Calculated properties

r²SCAN+rVV10 predicts that the (122) surface of C6H4AgN5 (P-1) (ending in AgCN5H3 over C5H) has a directionally averaged tensile surface stress of 0.1 N/m.